a Ni3P(110) (I-4)/ZnF2(110) (P42/mnm) stack was studied in r2SCAN+rVV10 (remark: this method failed a lab check: work of separation), where its work of separation equals 0.62 J/m².

Within r2SCAN+rVV10, a Hg3S2Cl2(100) (I213)/GeO2(100) (P42/mnm) stack is found to have a work of separation of 0.45 J/m², a shortest interatomic distance across the interface of 2.51 angstrom and an interface dipole of -1.22 eV.

a Mg2Ge(110) (Fm-3m)/Ba2ZnAs2(010) (Ibam) stack was studied in r2SCAN+rVV10 with HSE06 band edges, where its band offset VBM(film) − VBM(substrate) equals 0.43 eV and its band offset CBM(film) − CBM(substrate) equals -0.27 eV.

Within r2SCAN+rVV10, a ZnPtF6(11-20) (R-3)/LiNbO3(11-20) (R3c) stack is found to have a work of separation of 1.02 J/m², a shortest interatomic distance across the interface of 1.81 angstrom and an interface dipole of 0.17 eV.

a Sb2Se3(100) (Pnma)/KMnF3(110) (Pm-3m) stack was studied in r2SCAN+rVV10 with HSE06 band edges, where its band offset VBM(film) − VBM(substrate) equals 0.90 eV and its band offset CBM(film) − CBM(substrate) equals -2.84 eV.

Within r2SCAN+rVV10 with dielectric-dependent hybrid r2SCAN band edges, an InGaAs2(112) (P-4m2) [zincblende (110)]/CdSnAs2(110) (I-42d) stack, fit 3 (remark: not checked against measurements) is found to have a band offset VBM(film) − VBM(substrate) of -0.02 eV and a band offset CBM(film) − CBM(substrate) of 0.39 eV.

I4/mcm BaTe2(100) on F-43m AlSb(111)B was studied in r2SCAN+rVV10 with HSE06 band edges, where its band offset VBM(film) − VBM(substrate) equals -0.15 eV and its band offset CBM(film) − CBM(substrate) equals -0.62 eV.

Within r2SCAN with HSE06 band edges, Lu5Si3 on Ge(001) is found to have a ΦBn of 0.25 eV and a ΦBp of 0.41 eV.

Rh(001) on ZrO2(001) (baddeleyite structure) was studied in r2SCAN+rVV10, where its equilibrium interface separation deq equals 1.55 angstrom.

Within r2SCAN+rVV10, P-31c Ti6O(0001) on P63/mmc MoS2(0001) is found to have a shortest interatomic distance across the interface of 2.32 angstrom and an interface dipole of -0.47 eV.

P6/mmm LaCu2(0001) on P-3m1 Ag2BaS2(0001) was studied in r2SCAN+rVV10 (remark: this method failed a lab check: work of separation), where its work of separation equals 1.81 J/m².

the Cr3Si/AlSb(001) interface was studied in r2SCAN with HSE06 band edges (remark: this method failed a lab check: a barrier's change between two contacts on one III–V crystal; this method failed a lab check: a barrier's change between two nitrides or other such compounds on Si or Ge), where its ΦBn equals 0.56 eV and its ΦBp equals 1.01 eV.

a Sb(0001) coating on SnO2(100) was studied in r2SCAN+rVV10 with HSE06 band edges, where its ΦBn equals -0.49 eV.

Si→Sb substitution at the ScSi(010)/Si(001) junction interface (0.42×10¹⁴ atoms/cm²) was studied in r2SCAN (remark: an idealized interface; this method failed its lab check), where its E_seg (from bulk Si) equals -0.77 eV and its segregation energy E_seg from the ScSi interior equals -0.04 eV.

Within r2SCAN+rVV10 with HSE06 band edges, a CdSe(110) (F-43m)/MgO(100) (Fm-3m) stack is found to have a band offset VBM(film) − VBM(substrate) of 1.11 eV and a band offset CBM(film) − CBM(substrate) of -4.19 eV.

Within r2SCAN+rVV10 with HSE06 band edges, a MgB2(0001) (P6/mmm) contact on TiO2(112) (I41/amd) (remark: this method failed a lab check: a barrier's change between two metals on one substrate) is found to have a ΦBn of 0.22 eV and a ΦBp of 3.37 eV.